{"compound": "Rb6SnI8", "space_group": "R-3", "method": "r2SCAN+rVV10", "volume per atom [Å³/atom]": 46.2}